Computed values

Cu₁₆Fe₇PdSn₈Se₃₂ (space group I-42m)
functional: r²SCAN
formation enthalpy: -0.34 eV/atom

Hf2Ga3C4 (space group P63/mmc)
functional: LDA
elastic shear modulus: 145 GPa
E-modulus: 351 GPa

Sr₂Au₃Cd₅ (space group Cmc2₁)
functional: r²SCAN
calculated density: 9.11 g/cm3
energy above the convex hull of competing phases: 30 meV atom⁻¹
cohesive energy: 2.40 eV/atom
total density of states (TDOS) at EF: 0.46 per eV per atom

Cd₁₁Ga(CN₂)₁₂ (space group C2/m)
functional: B3LYP
net spin moment: 0.00 μ_B/atom

La₃CoZn (space group C2/m)
functional: r²SCAN
elastic shear modulus: 15 GPa
E-modulus: 40 GPa

AgGaTeS (space group Cc)
functional: r2SCAN+rVV10
calculated density: 5.53 g/cm3
energy above the convex hull of competing phases: 27 meV atom⁻¹
cohesive energy: 3.38 eV/atom

NbZn₂ Laves phase
functional: r²SCAN
calculated band-gap energy: 0.00 eV

HoNiGa₂ (space group Cmcm), (021) face, treated as non-magnetic
functional: r²SCAN
surface energy σ: 1.49 J/m²

Nb₆RuPd (space group Pm-3), (110) face
functional: r²SCAN
work function Φ: 3.91 eV

BaPd3Sb (space group Imma), (011) surface
functional: r2SCAN+rVV10
work function Φ: 3.82 eV

Y₂MgIr₂ (space group Immm)
functional: r²SCAN
formation enthalpy: -0.81 eV/atom

HfZr3 (space group P63/mmc)
functional: RPBE
remark: −3.01 eV and −2.86 eV on other faces
ΔE_ads(CO) at the RPBE level: -3.203 eV